Relaxed structures from a DFT study of the reaction Te-O + NH3 → Te-NH2 + H-O of one molecule with one Te-O bond in amorphous TeO2

They can include metastable forms, forms that only their symmetry keeps from distorting, and reference structures, such as a clean host or a free molecule. Many lattices were held, and may come from another functional. Learned potentials proposed many of the starting structures, and made any amorphous part.

A cell of the film after the gas was taken out (68 O and 34 Te atoms), relaxed in r2SCAN+rVV10:
102
Lattice="11.6874 0.4127 0.1072 0.4073 12.16 -0.1858 0.1017 -0.1891 11.2822" pbc="T T T"
O 6.34 4.33 0.015
O 1.43 7.102 0.117
Te 9.239 10.42 0.124
O 10.368 12.165 0.136
Te 2.234 3.011 0.224
Te 3.9 7.192 0.323
O 7.701 11.518 0.353
O 8.099 8.671 0.488
O 8.405 5.95 0.638
O 10.599 7.754 0.645
O 4.811 0.159 0.69
O 0.444 2.57 0.796
O 8.849 3.185 0.915
O 5.5 7.627 1.216
O 3.72 5.542 1.453
Te 7.48 4.319 1.555
Te 9.1 7.362 1.719
O 3.051 8.306 1.669
Te 5.359 10.766 1.945
O 6.568 2.47 1.967
Te 1.155 8.148 1.953
O 9.595 10.303 2.016
Te 8.763 1.541 2.341
O 2.082 3.719 2.254
O 10.369 5.854 2.511
O 3.563 11.204 2.473
O 10.682 1.405 2.587
O 1.554 1.04 2.666
O 1.277 6.465 2.747
Te 0.304 2.428 2.795
Te 4.941 1.967 2.905
O 6.132 12.071 3.033
Te 3.168 5.154 3.226
Te 6.019 7.599 3.281
O 4.679 3.91 3.394
O 8.763 3.01 3.532
O 5.331 9.344 3.511
O 1.648 9.08 3.845
O 4.517 6.664 3.869
Te 2.738 12.036 4.031
O 8.552 0.257 4.107
Te 9.701 10.682 4.072
O 8.138 9.576 4.205
Te 10.801 6.179 4.344
O 10.851 8.057 4.263
O 3.426 1.341 4.463
O 6.004 2.108 4.518
O 8.904 6.045 4.629
O 0.395 1.87 5.18
O 6.547 7.684 5.25
Te 8.065 4.283 5.305
O 4.13 11.225 5.381
Te 0.855 8.698 5.501
O 1.716 6.985 5.699
Te 6.67 0.916 5.885
O 9.828 3.968 5.875
Te 10.447 1.915 6.112
Te 7.755 8.943 6.101
O 9.331 10.76 6.1
Te 4.335 9.561 6.209
O 3.22 4.932 6.295
O 7.776 2.361 6.367
Te 4.083 3.036 6.377
O 6.377 10.188 6.372
O 2.244 9.592 6.456
O 11.627 12.178 6.513
O 7.734 5.435 6.924
O 5.189 1.356 6.995
O 5.601 3.928 7.048
O 10.821 6.997 6.966
Te 2.06 5.965 7.349
Te 5.916 5.993 7.323
Te 10.511 11.31 7.79
O 10.827 2.629 7.884
O 6.687 7.764 7.9
O 3.123 2.769 7.995
O 4.273 10.141 8.04
O 3.296 7.08 8.118
O 8.936 0.528 8.344
Te 10.101 5.996 8.336
Te 2.879 0.846 8.719
O 8.26 3.494 9.12
O 6.159 5.423 9.12
O 11.978 12.113 9.132
O 9.095 7.367 9.249
Te 2.827 9.537 9.348
O 7.791 9.703 9.407
O 11.639 6.554 9.482
Te 9.927 2.535 9.617
Te 6.41 3.327 9.556
O 4.437 1.176 9.709
Te 7.331 7.97 9.808
O 1.697 1.714 9.924
O 2.936 11.375 9.88
O 10.697 4.164 9.998
Te 6.392 12.061 10.231
O 6.944 1.534 10.474
O 1.92 4.41 10.593
O 4.116 8.953 10.57
O 1.087 9.767 10.937
Te 0.677 11.601 10.886
Te 11.919 5.914 11.271

A cell of the film with the gas or its products, at a minimum along the reaction's path (3 H, 1 N, 68 O and 34 Te atoms), relaxed in r2SCAN+rVV10:
106
Lattice="11.8755 -0.2767 -0.0967 -0.278 11.3203 -0.3705 -0.0941 -0.3688 12.1484" pbc="T T T"
O 2.417 10.814 -0.348
O 10.519 5.581 0.035
Te 0.096 4.756 0.116
O 5.1 6.675 0.168
O 1.871 7.163 0.162
O 7.709 7.597 0.206
O 8.537 2.539 0.255
O 5.527 9.499 0.368
O 0.347 1.064 0.52
Te 10.326 1.553 0.53
O 0.259 9.682 0.467
O 3.457 1.864 0.754
O 7.382 4.907 0.779
O 9.22 10.035 0.909
O 6.443 0.856 1.33
Te 3.729 3.73 1.401
Te 1.702 9.021 1.484
Te 8.258 6.324 1.675
O 11.333 3.315 1.812
Te 6.046 10.645 2.02
Te 4.769 7.178 2.23
O 4.189 10.507 2.371
O 2.268 3.377 2.496
O 0.357 8.138 2.518
O 4.255 5.435 2.643
O 6.665 6.89 2.582
Te 9.987 9.961 2.566
O 4.889 2.914 2.67
O 0.821 5.576 2.788
Te 6.754 2.455 2.925
O 1.637 10.433 3.025
O 8.388 4.867 3.24
O 9.099 8.439 3.312
Te 0.507 3.803 3.493
O 9.018 -0.078 3.658
Te 3.185 0.516 3.706
O 2.514 7.553 3.788
O 6.367 0.88 3.885
O 5.022 7.823 4.13
Te 0.698 6.94 4.171
O 9.094 2.474 4.276
O 10.873 4.569 4.438
H 0.487 9.773 4.555
O 6.523 3.38 4.73
O 1.764 1.31 4.941
Te 9.06 4.326 4.887
Te 7.562 8.674 4.917
H 10.902 8.733 4.947
O 1.666 5.343 5.072
O 4.071 -0.053 5.283
Te 5.42 4.977 5.295
N -0.239 9.683 5.28
H 11.174 10.341 5.258
Te 3.526 8.192 5.354
O 10.964 0.695 5.473
Te 9.146 0.871 5.477
O 7.846 6.993 5.587
O 3.938 3.907 5.776
O 8.977 9.611 5.819
O 1.589 7.909 6.082
O 3.941 6.581 6.221
O 6.356 9.376 6.517
O 1.718 10.696 6.533
O 1.219 3.289 6.602
Te 4.917 1.046 6.826
Te 1.415 1.267 6.8
Te 2.254 4.83 6.809
O 9.317 2.473 6.925
O 6.225 4.859 7.005
O 10.847 7.748 7.15
Te 0.613 9.245 7.282
O 3.235 1.764 7.368
O 0.419 5.557 7.516
O 10.919 10.271 7.587
O 4.394 10.911 7.59
Te 9.467 9.045 7.84
Te 5.2 9.086 7.974
Te 7.535 6.02 8.156
O 6.182 7.281 8.427
O 5.698 2.071 8.506
Te 10.106 2.431 8.629
O 8.767 -0.424 8.758
O 10.064 4.318 8.765
Te 11.548 5.784 9.042
O 5.985 9.918 9.43
Te 5.152 3.524 9.533
O 6.902 4.804 9.468
O 1.419 7.181 9.523
O 8.523 2.235 9.63
O 10.367 8.813 9.688
O 8.615 6.751 9.837
O 0.524 4.764 10.303
Te 7.996 -0.233 10.443
O 1.934 0.78 10.414
O 3.751 2.603 10.523
O 3.83 7.982 10.55
Te 2.711 6.471 10.716
O 7.949 9.264 10.743
O 9.861 0.126 11.12
O 6.262 2.987 11.054
Te 9.344 7.979 11.099
Te 0.569 10.687 11.083
Te 3.668 0.724 11.193
Te 8.088 3.649 11.252
Te 5.834 7.736 11.318
O 10.919 2.557 11.438

A cell of the film with the gas or its products, at a minimum along the reaction's path (3 H, 1 N, 68 O and 34 Te atoms), relaxed in r2SCAN+rVV10:
106
Lattice="11.8755 -0.2767 -0.0967 -0.278 11.3203 -0.3705 -0.0941 -0.3688 12.1484" pbc="T T T"
O 2.381 10.757 -0.278
O 10.66 5.628 -0.096
O 1.853 7.086 -0.051
Te 0.2 4.758 0.07
O 5.08 6.728 0.233
O 8.611 2.515 0.344
O 7.699 7.621 0.3
O 0.231 9.62 0.313
O 5.551 9.584 0.267
O 0.439 1.098 0.583
Te 10.425 1.613 0.638
O 7.386 4.892 0.755
O 3.42 1.886 0.868
O 8.09 10.496 1.24
Te 1.75 9.106 1.317
O 6.257 0.882 1.443
Te 3.725 3.783 1.488
Te 8.214 6.305 1.707
O 11.366 3.41 1.784
Te 6.121 10.529 1.978
Te 4.765 7.242 2.331
Te 9.631 10.01 2.342
O 4.098 10.504 2.263
O 0.416 8.172 2.418
O 2.279 3.422 2.606
O 6.62 6.779 2.644
O 4.95 3.042 2.743
O 4.107 5.533 2.687
O 0.836 5.668 2.739
O 1.565 10.562 2.672
Te 6.767 2.327 2.913
O 8.805 8.546 3.232
O 8.3 4.852 3.265
Te 0.51 3.914 3.527
Te 3.248 0.458 3.6
O 9.364 0.175 3.758
H 0.213 10.111 3.835
O 6.491 0.789 3.948
O 2.519 7.728 3.878
Te 0.701 7.085 4.041
N 11.127 9.836 4.091
O 5.036 7.778 4.234
O 10.844 4.807 4.34
O 9.262 2.592 4.376
H 10.904 9.021 4.66
H 11.02 10.661 4.695
O 1.624 1.092 4.813
O 6.562 3.274 4.798
Te 9.081 4.443 4.894
O 1.651 5.36 4.997
Te 7.52 8.752 5.016
O 4.011 -0.229 5.231
Te 5.455 4.843 5.242
Te 3.541 8.118 5.516
Te 9.161 1.02 5.568
O 7.897 7.065 5.624
O 3.947 3.807 5.721
O 10.966 0.929 5.911
O 9.017 9.672 5.859
O 1.338 10.405 6.142
O 3.925 6.422 6.215
O 1.26 3.174 6.284
O 1.691 7.83 6.341
Te 1.305 1.189 6.647
Te 2.26 4.722 6.686
O 6.408 9.406 6.666
Te 4.858 0.796 6.808
O 11.123 7.927 6.919
O 6.236 4.815 6.985
O 9.093 2.543 7.06
O 3.199 1.577 7.229
O 0.325 5.256 7.438
Te 0.834 9.205 7.508
O 4.184 10.683 7.592
O 11.084 10.281 7.699
Te 9.618 9.091 7.764
Te 7.569 5.887 8.104
Te 5.237 9 8.09
O 5.666 1.856 8.536
O 6.3 7.198 8.471
Te 10.095 2.357 8.64
O 8.922 -0.464 8.839
O 10.074 4.224 8.903
Te 11.647 5.61 8.991
O 1.589 6.925 9.272
O 6.999 4.645 9.414
Te 5.227 3.368 9.523
O 6.034 9.937 9.467
O 10.594 8.569 9.649
O 8.606 2.087 9.766
O 8.703 6.568 9.882
O 0.631 4.605 10.236
Te 8.139 -0.316 10.539
O 2.066 0.756 10.482
O 3.878 7.94 10.48
O 3.856 2.554 10.636
Te 2.831 6.373 10.617
O 8.124 9.137 10.644
Te 9.496 7.823 11
O 6.351 2.886 11.058
Te 0.564 10.748 11.079
O 9.96 0.009 11.314
Te 8.151 3.589 11.281
Te 3.753 0.71 11.353
Te 5.898 7.704 11.366
O 10.968 2.537 11.457

A cell of the film after the reaction (3 H, 1 N, 68 O and 34 Te atoms), relaxed in r2SCAN+rVV10:
106
Lattice="11.8755 -0.2767 -0.0967 -0.278 11.3203 -0.3705 -0.0941 -0.3688 12.1484" pbc="T T T"
O 2.335 10.719 -0.186
O 10.39 5.613 0.144
O 5.112 6.718 0.114
O 8.561 2.601 0.237
O 7.73 7.64 0.179
Te 0.026 4.853 0.314
O 2.091 7.196 0.258
O 5.482 9.534 0.306
O 0.341 1.071 0.497
Te 10.355 1.619 0.54
O 0.163 9.661 0.467
O 7.371 4.946 0.739
O 3.449 1.872 0.802
O 9.226 10.092 0.901
O 6.426 0.876 1.263
Te 3.72 3.801 1.357
Te 1.679 9.183 1.486
Te 8.235 6.368 1.651
O 11.309 3.426 1.852
Te 5.998 10.671 1.968
Te 4.723 7.235 2.087
O 4.132 10.553 2.284
O 2.275 3.487 2.462
O 4.119 5.541 2.543
O 6.59 6.9 2.526
O 0.214 8.271 2.523
O 4.987 3.089 2.6
Te 9.957 9.973 2.572
O 0.73 5.728 2.798
Te 6.798 2.451 2.863
O 1.546 10.657 2.866
O 8.405 4.856 3.228
O 8.987 8.452 3.245
Te 0.539 3.993 3.598
O 8.992 -0.063 3.666
Te 3.199 0.619 3.663
O 6.293 0.895 3.809
O 2.316 7.781 3.901
Te 0.467 7.242 4.145
O 4.919 7.852 4.086
O 9.136 2.455 4.282
O 10.858 4.603 4.544
O 6.595 3.346 4.689
H 0.262 10.098 4.731
Te 7.498 8.691 4.845
O 1.798 1.416 4.875
Te 9.036 4.303 4.891
O 1.725 5.257 5.04
H 10.733 9.051 5.125
O 4.023 -0.085 5.227
Te 5.47 4.939 5.168
N -0.113 9.273 5.207
O 11.102 0.669 5.294
Te 3.542 8.093 5.381
Te 9.287 0.857 5.475
O 7.718 6.999 5.516
O 4.018 3.756 5.584
O 8.96 9.558 5.726
O 3.958 6.414 6.118
O 1.59 7.691 6.385
O 1.652 10.692 6.378
O 6.324 9.44 6.502
O 1.066 3.264 6.586
Te 1.272 1.236 6.684
Te 2.414 4.577 6.653
Te 4.82 1.06 6.777
O 9.54 2.451 6.911
O 6.21 4.858 6.902
H 1.292 6.905 7
O 10.741 7.746 7.195
Te 0.47 9.333 7.221
O 3.136 1.793 7.285
O 10.778 10.317 7.43
O 4.307 10.954 7.591
O 0.748 5.754 7.706
Te 9.359 9.058 7.809
Te 5.152 9.149 7.946
Te 7.475 6.051 8.09
O 5.697 2.126 8.412
O 6.095 7.274 8.363
O 8.731 -0.386 8.749
Te 10.227 2.479 8.657
O 10.184 4.369 8.688
Te 11.562 5.883 9.101
O 6.877 4.806 9.391
O 5.948 9.929 9.424
Te 5.167 3.507 9.53
O 8.602 2.307 9.594
O 10.258 8.924 9.625
O 8.54 6.824 9.788
O 1.273 7.476 9.769
Te 8.004 -0.157 10.441
O 0.524 4.954 10.421
O 2.022 0.652 10.475
O 3.833 2.469 10.515
O 3.86 8.032 10.494
Te 2.646 6.559 10.687
O 7.904 9.347 10.78
O 6.313 2.978 11.014
O 9.855 0.2 11.118
Te 9.288 8.028 11.068
Te 0.544 10.648 11.106
Te 8.113 3.703 11.233
Te 5.795 7.804 11.223
Te 3.73 0.671 11.292
O 10.969 2.64 11.489

A cell of the film after the reaction (3 H, 1 N, 68 O and 34 Te atoms), relaxed in r2SCAN+rVV10:
106
Lattice="11.6874 0.4127 0.1072 0.4073 12.16 -0.1858 0.1017 -0.1891 11.2822" pbc="T T T"
Te 0.654 11.905 -0.154
O 1.071 10.055 0.062
Te 2.485 3.047 0.155
O 1.745 7.249 0.22
Te 9.332 10.394 0.173
O 10.449 12.267 0.202
O 8.301 8.593 0.404
O 7.711 11.358 0.434
Te 4.121 7.176 0.527
O 8.422 5.912 0.612
O 10.787 7.804 0.604
O 8.914 3.125 0.755
O 4.866 0.25 0.858
O 0.708 2.699 0.858
Te 7.538 4.236 1.449
O 5.725 7.688 1.385
O 4.063 5.422 1.493
Te 9.269 7.284 1.635
O 6.635 2.29 1.855
O 9.678 10.301 2.04
O 3.286 8.034 2.074
O 10.517 5.708 2.23
Te 5.234 10.684 2.189
Te 8.97 1.581 2.256
Te 1.368 8.098 2.294
O 2.393 3.67 2.419
O 10.871 1.586 2.593
O 1.283 6.262 2.706
O 1.762 1.099 2.813
Te 0.577 2.569 2.84
Te 5.159 1.817 2.901
O 3.545 11.189 2.9
O 6.176 11.986 3.163
O 8.728 3.168 3.28
Te 3.521 5.072 3.28
Te 6.405 7.746 3.415
O 4.91 3.801 3.504
O 5.421 9.366 3.691
Te 11.156 6.058 3.987
O 5.147 6.49 3.958
O 11.012 7.943 4.011
O 8.731 0.415 4.112
Te 9.788 10.78 4.146
O 1.888 8.617 4.182
O 8.178 9.879 4.376
Te 2.138 0.009 4.506
O 6.212 2.018 4.525
O 9.204 5.99 4.462
O 3.425 1.399 4.841
O 0.632 1.716 5.124
Te 8.436 4.373 5.266
O 6.831 7.795 5.362
O 10.22 3.767 5.494
H 5.506 5.926 5.496
O 2.487 4.145 5.652
Te 0.681 8.404 5.689
Te 6.963 0.921 5.913
O 1.015 6.519 5.9
O 3.696 11.233 5.861
O 9.726 11.133 6.148
Te 10.694 1.858 6.185
Te 4.076 2.666 6.261
O 5.802 5.375 6.282
O 7.926 2.414 6.472
Te 7.663 9.113 6.451
Te 4.088 9.498 6.457
O 6.136 10.196 6.613
O 12.123 12.32 6.736
O 2.029 9.13 6.834
O 3.425 6.631 6.874
O 5.407 1.305 6.993
H 7.938 6.167 7.007
Te 2.144 5.272 7.112
N 8.635 5.412 7.06
O 10.428 8.034 7.232
O 2.825 2.078 7.498
O 11.117 2.832 7.801
H 8.3 4.816 7.829
O 7.05 7.708 7.818
Te 10.85 11.385 7.822
O 3.942 4.422 8.043
Te 5.128 5.949 7.973
Te 10.517 6.39 8.071
O 4.108 9.88 8.321
O 9.424 0.706 8.438
Te 2.848 0.515 8.839
O 6.546 4.928 8.789
O 8.529 3.305 9.14
O 0.635 11.58 9.241
O 0.369 6.564 9.319
Te 6.667 3.013 9.439
O 9.251 6.855 9.45
O 8.136 9.579 9.359
O 4.479 1.031 9.627
Te 10.33 2.723 9.598
Te 7.608 7.846 9.723
O 10.837 4.48 9.813
Te 2.679 9.474 9.836
O 1.848 1.73 9.953
O 3.075 11.292 10.275
O 7.083 1.239 10.432
Te 6.366 11.892 10.391
O 2.24 4.454 10.577
Te 0.495 5.759 11.027
O 4.065 8.949 10.984
O 6.539 3.901 11.134

A cell of the film after the reaction (3 H, 1 N, 68 O and 34 Te atoms), relaxed in r2SCAN+rVV10:
106
Lattice="11.8755 -0.2767 -0.0967 -0.278 11.3203 -0.3705 -0.0941 -0.3688 12.1484" pbc="T T T"
O 2.305 10.784 -0.242
O 10.477 5.765 0.028
Te 0.111 4.997 0.054
H 2.296 6.732 0.115
N 1.347 7.122 0.231
O 7.706 7.662 0.247
O 8.449 2.574 0.252
O 5.111 6.774 0.318
O 5.494 9.595 0.307
O 0.164 9.675 0.394
O 0.334 1.179 0.567
Te 10.303 1.716 0.553
O 3.39 1.883 0.844
O 7.312 4.952 0.797
O 9.33 10.089 1.023
O 6.311 0.919 1.339
Te 1.68 9.054 1.334
Te 3.677 3.798 1.392
Te 8.206 6.354 1.7
O 11.184 3.539 1.859
H -0.127 7.524 1.984
Te 5.987 10.693 2.003
Te 4.754 7.275 2.264
O 2.143 3.56 2.414
O 4.142 10.464 2.358
O 0.222 8.26 2.529
O 4.121 5.566 2.624
O 6.646 6.957 2.641
O 4.798 3.04 2.744
Te 10.062 10.05 2.696
O 1.506 10.508 2.786
Te 6.643 2.499 3.014
O 0.714 5.803 2.983
O 8.269 4.906 3.312
O 9.122 8.505 3.374
Te 0.392 3.962 3.468
Te 3.093 0.485 3.612
O 9.016 -0.009 3.726
O 6.258 0.873 3.903
O 2.401 7.703 3.971
O 5.017 7.827 4.231
O 9.065 2.55 4.337
O 10.78 4.727 4.543
Te 0.694 7.01 4.575
O 1.602 1.346 4.712
O 6.427 3.338 4.81
Te 7.7 8.761 4.906
Te 8.974 4.407 4.957
O 1.65 5.408 5.206
O 3.79 -0.167 5.253
O 11.005 0.82 5.3
Te 5.288 4.971 5.342
Te 9.155 0.943 5.504
Te 3.588 8.177 5.469
O 8.013 7.124 5.659
O 3.817 3.833 5.787
O 9.088 9.786 5.801
O 0.92 10.374 5.806
O 3.926 6.491 6.251
O 0.897 3.219 6.404
O 1.648 7.888 6.388
Te 0.957 1.14 6.454
O 6.422 9.586 6.551
Te 4.613 1.015 6.805
Te 2.118 4.55 6.852
O 9.476 2.478 6.957
O 6.132 4.891 7.023
O 11.085 7.969 7.097
O 2.9 1.637 7.24
Te 0.723 9.392 7.415
O 0.384 5.503 7.546
O 4.056 10.798 7.498
O 10.985 10.407 7.668
Te 9.514 9.207 7.833
Te 5.253 9.236 7.956
Te 7.485 6.045 8.236
O 6.194 7.383 8.43
O 5.441 1.882 8.55
Te 10.123 2.531 8.722
O 9.932 4.418 8.745
O 8.829 -0.376 8.805
Te 11.451 5.841 9.004
Te 3.123 6.785 9.359
O 5.988 10.188 9.366
Te 5.003 3.437 9.533
O 8.476 2.283 9.599
O 6.768 4.925 9.56
O 1.266 7.303 9.557
O 10.343 8.873 9.687
O 8.59 6.829 9.843
O 0.339 4.792 10.242
O 3.258 5.306 10.415
Te 8.005 -0.138 10.481
O 1.972 0.737 10.472
O 3.706 2.559 10.639
O 3.812 8.081 10.573
O 7.912 9.349 10.781
O 6.201 2.969 11.03
Te 9.306 8.054 11.118
Te 0.476 10.779 11.128
O 9.863 0.201 11.18
Te 3.668 0.701 11.319
Te 7.992 3.688 11.256
H 1.069 7.124 11.435
Te 5.776 7.753 11.36
O 10.822 2.702 11.46

A cell of the film with the gas or its products, at a minimum along the reaction's path (3 H, 1 N, 68 O and 34 Te atoms), relaxed in r2SCAN+rVV10:
106
Lattice="11.8755 -0.2767 -0.0967 -0.278 11.3203 -0.3705 -0.0941 -0.3688 12.1484" pbc="T T T"
O 2.379 10.88 -0.362
O 8.481 2.482 -0.115
O 7.832 7.228 0.035
Te -0.06 4.83 0.232
O 10.198 5.427 0.234
O 5.151 6.543 0.173
O 2.026 7.156 0.38
O 5.726 9.305 0.425
O 0.299 9.611 0.45
Te 10.292 1.559 0.475
O 0.244 0.98 0.714
O 3.504 1.876 0.866
O 7.421 4.712 0.979
O 9.299 9.81 0.953
O 6.526 0.759 1.356
Te 3.812 3.792 1.445
Te 1.781 9.108 1.497
Te 8.319 6.207 1.74
O 11.374 3.43 1.861
Te 6.085 10.58 2.077
Te 4.822 7.182 2.208
O 4.207 10.487 2.339
O 2.304 3.511 2.499
O 6.721 6.949 2.493
O 0.432 8.265 2.607
Te 10.132 9.895 2.576
O 5.014 2.972 2.699
O 4.275 5.459 2.677
O 1.593 10.654 2.803
O 0.817 5.74 2.86
Te 6.837 2.373 2.966
O 8.284 4.873 3.402
O 9.256 8.391 3.413
O 9.079 -0.15 3.61
Te 3.218 0.584 3.614
Te 0.552 3.953 3.557
O 6.379 0.79 3.91
O 2.595 7.632 3.855
O 5.138 7.746 4.114
O 9.238 2.448 4.244
Te 0.762 7.124 4.229
O 10.855 4.693 4.433
O 1.774 1.472 4.752
O 6.649 3.212 4.782
Te 7.851 8.703 4.927
O 11.143 0.639 5.046
Te 9.106 4.258 4.959
O 1.647 5.36 5.145
Te 5.449 4.805 5.192
O 3.916 -0.14 5.256
Te 9.315 0.782 5.386
Te 3.719 8.071 5.412
O 4.006 3.647 5.534
O 8.157 7.074 5.707
O 9.211 9.774 5.777
O 1.042 10.455 5.775
O 4.014 6.368 6.147
O 1.847 7.993 6.227
Te 0.951 1.147 6.417
O 0.922 3.293 6.558
O 6.565 9.633 6.606
Te 4.552 1.049 6.767
Te 2.315 4.562 6.752
O 9.786 2.232 6.883
O 6.205 4.816 6.932
O 11.412 7.871 7.064
O 2.807 1.454 7.294
Te 0.965 9.392 7.353
O 4.302 10.903 7.592
O 11.151 10.278 7.704
O 10.611 4.577 7.837
Te 9.729 9.02 7.886
Te 5.342 9.129 7.912
O 1.331 5.744 8.028
H 7.304 0.37 8.088
Te 7.542 5.908 8.075
O 6.436 7.398 8.287
O 5.078 2.442 8.471
Te 10.568 2.801 8.498
O 8.67 10.541 8.551
H 7.909 1.757 8.833
N 7.252 0.962 8.918
H 6.31 1.356 9.026
Te -0.226 6.274 8.97
O 8.93 3.028 9.345
O 6.683 4.97 9.474
O 5.991 9.892 9.498
Te 4.863 3.79 9.709
O 8.887 6.496 9.687
O 10.478 8.676 9.701
O 1.215 7.543 9.95
O 0.073 4.941 10.338
Te 7.985 -0.458 10.526
O 1.74 0.956 10.588
O 3.879 7.959 10.618
O 3.524 2.824 10.739
O 8.01 8.932 10.696
Te 2.597 6.582 10.792
O 6.146 3.038 10.994
O 9.963 0.116 11.092
Te 9.412 7.71 11.071
Te 3.519 0.866 11.232
Te 0.479 10.709 11.152
Te 7.963 3.779 11.268
Te 5.88 7.585 11.295
O 11.021 2.555 11.501

A cell of the film with the gas or its products, at a minimum along the reaction's path (3 H, 1 N, 68 O and 34 Te atoms), relaxed in r2SCAN+rVV10:
106
Lattice="11.8755 -0.2767 -0.0967 -0.278 11.3203 -0.3705 -0.0941 -0.3688 12.1484" pbc="T T T"
O 2.45 10.879 -0.28
O 10.502 5.613 0.048
O 1.867 7.201 0.107
O 7.792 7.509 0.143
O 8.547 2.495 0.207
Te 0.104 4.817 0.183
O 5.115 6.643 0.19
O 5.59 9.432 0.359
O 0.325 9.688 0.452
Te 10.349 1.602 0.605
O 0.348 1.077 0.701
O 7.421 4.863 0.77
O 9.43 9.886 0.909
O 3.502 1.924 0.953
O 6.419 0.83 1.268
Te 3.764 3.841 1.52
Te 1.808 9.133 1.471
Te 8.3 6.286 1.652
O 11.353 3.473 1.868
Te 6.124 10.645 1.968
Te 4.83 7.254 2.285
O 4.278 10.426 2.363
O 6.729 6.938 2.541
O 2.26 3.539 2.573
O 0.445 8.274 2.565
Te 10.223 9.911 2.56
O 4.228 5.547 2.727
O 4.921 3.062 2.824
O 1.675 10.623 2.799
O 0.805 5.773 2.872
Te 6.768 2.503 3.041
O 8.261 4.88 3.299
O 9.299 8.404 3.322
O 9.169 -0.107 3.533
Te 0.516 3.981 3.572
Te 3.346 0.51 3.695
O 6.41 0.838 3.872
O 2.569 7.715 3.914
O 9.154 2.546 4.202
Te 0.734 7.165 4.222
O 5.126 7.796 4.175
O 10.815 4.769 4.433
O 11.283 0.922 4.83
O 6.575 3.263 4.848
O 1.993 1.427 4.88
Te 9.041 4.396 4.919
Te 7.913 8.642 4.895
O 3.751 11.038 4.912
O 1.643 5.442 5.135
Te 9.492 0.9 5.246
Te 5.352 4.948 5.413
Te 3.682 8.19 5.464
O 8.249 6.982 5.601
O 9.284 9.678 5.763
O 0.987 10.409 5.802
O 3.87 3.879 5.883
H 6.994 1.508 6.052
O 4.057 6.507 6.241
O 1.826 7.959 6.358
Te 1.045 1.156 6.492
O 1.17 3.242 6.598
O 6.629 9.379 6.585
H 7.129 -0.072 6.723
N 6.82 0.897 6.85
Te 4.478 1.054 6.901
O 9.7 2.441 6.865
Te 2.146 4.8 6.856
O 6.213 4.824 7.081
O 11.302 7.963 7.183
Te 0.941 9.404 7.413
O 0.32 5.49 7.517
O 4.314 10.781 7.523
O 2.646 1.095 7.614
H 7.216 1.303 7.7
O 11.125 10.41 7.717
Te 9.718 9.155 7.857
Te 5.377 9.113 7.955
Te 7.623 5.977 8.237
O 6.335 7.305 8.437
O 5.246 2.021 8.698
Te 10.226 2.451 8.667
O 8.911 -0.465 8.828
O 10.062 4.332 8.845
Te 11.554 5.805 9.062
O 1.455 7.179 9.439
O 6.09 10.046 9.401
O 8.536 2.217 9.496
O 6.899 4.853 9.575
Te 5.045 3.581 9.677
O 10.469 8.849 9.744
O 8.739 6.775 9.769
O 0.534 4.815 10.33
Te 8.085 -0.263 10.498
O 3.87 7.96 10.536
O 1.912 0.985 10.654
Te 2.709 6.469 10.689
O 3.689 2.825 10.821
O 8.017 9.238 10.784
O 6.279 2.934 11.05
Te 9.425 7.962 11.125
O 9.954 0.127 11.216
Te 8.092 3.618 11.223
Te 0.582 10.795 11.169
Te 5.842 7.666 11.31
Te 3.666 0.868 11.357
O 10.969 2.586 11.514

A cell of the film with the gas or its products, at a minimum along the reaction's path (3 H, 1 N, 68 O and 34 Te atoms), relaxed in r2SCAN+rVV10:
106
Lattice="11.8755 -0.2767 -0.0967 -0.278 11.3203 -0.3705 -0.0941 -0.3688 12.1484" pbc="T T T"
O 2.366 10.818 -0.242
O 10.29 5.469 0.059
O 7.762 7.287 0.101
Te 0.06 4.941 0.159
O 5.148 6.564 0.199
O 1.944 7.128 0.265
Te 10.448 1.763 0.494
O 5.657 9.324 0.459
O 0.292 9.563 0.566
O 0.245 0.978 0.835
O 3.434 1.868 0.865
O 9.409 9.931 0.862
O 7.38 4.684 1.041
O 6.466 0.794 1.317
Te 3.763 3.779 1.469
Te 1.794 8.998 1.565
O 11.286 3.304 1.813
Te 8.291 6.191 1.792
Te 6.078 10.604 2.03
Te 4.814 7.17 2.22
O 4.213 10.478 2.357
O 2.248 3.507 2.507
Te 10.158 9.893 2.527
O 6.711 6.929 2.565
O 0.408 8.166 2.63
O 4.928 2.926 2.726
O 4.282 5.437 2.679
O 0.662 5.649 2.859
O 1.613 10.524 2.859
Te 6.785 2.419 2.974
O 9.166 8.412 3.26
O 8.324 4.878 3.38
O 9.134 -0.104 3.524
Te 3.184 0.53 3.634
Te 0.47 3.86 3.57
O 6.398 0.822 3.903
O 2.55 7.54 3.86
O 5.089 7.735 4.136
O 9.114 2.435 4.196
Te 0.715 7.026 4.257
O 10.822 4.557 4.519
O 1.695 1.357 4.74
O 6.629 3.274 4.784
Te 7.806 8.694 4.857
Te 9.027 4.229 4.997
O 1.638 5.274 5.076
O 11.066 0.759 5.177
O 3.906 -0.157 5.262
Te 9.213 0.764 5.312
Te 5.413 4.862 5.282
Te 3.654 8.055 5.415
O 3.969 3.667 5.515
O 8.098 7.05 5.588
O 9.191 9.707 5.713
O 1.046 10.421 5.824
O 3.958 6.362 6.183
O 1.788 7.936 6.205
O 0.906 3.219 6.4
Te 0.956 1.138 6.463
O 6.405 9.761 6.476
O 9.36 2.439 6.738
Te 2.284 4.472 6.705
Te 4.583 0.967 6.812
O 6.062 4.794 7.05
O 11.407 7.793 7.107
O 2.86 1.573 7.239
Te 0.959 9.335 7.386
O 4.085 10.8 7.574
O 11.134 10.196 7.71
Te 9.738 8.892 7.849
O 1.182 5.672 7.869
Te 5.35 9.157 7.874
H 7.695 0.622 7.995
O 10.608 4.283 8.081
Te 7.461 5.956 8.241
O 6.711 7.708 8.212
O 8.691 10.43 8.494
O 5.22 2.176 8.576
Te 9.642 2.64 8.578
N 7.8 1.185 8.844
H 6.969 1.785 8.915
Te 11.586 5.798 8.855
O 8.201 3.745 9.057
O 5.971 10.169 9.38
Te 4.757 3.648 9.601
O 6.283 5.434 9.62
O 8.803 6.514 9.743
O 10.44 8.623 9.69
O 1.223 7.548 9.789
H 10.645 0.625 10.191
Te 7.932 -0.361 10.345
O 0.411 4.981 10.41
O 1.713 0.821 10.631
O 3.854 8.018 10.643
O 3.453 2.725 10.672
Te 2.582 6.62 10.681
O 7.951 9.01 10.717
O 10.195 0.239 10.966
O 6.037 3.156 10.999
Te 9.337 7.782 11.097
Te 7.792 4.009 11.24
Te 3.497 0.791 11.271
Te 5.856 7.606 11.313
Te 0.473 10.625 11.29
O 11.246 2.584 11.436
O 8.551 2.335 11.62
